Calculated properties

compound & symmetry & method & formation energy [eV per atom] \\
\hline
Mo$_5$Si$_2$N$_8$ & R3m & DFT-PBE & -0.57 \\